First-principles data

r2SCAN meta-GGA run on Cu in No. 225, cleavage along a (111) plane doped with Ag at Cu sites, silver sheet concentration 2.01/nm², equivalent to 1 in every 9 primitive planar cells, neutral supercell, split at an interlayer distance of 2.06 Å finished: rigid separation energy (rigidly separated, far apart) = 3.007 J/m²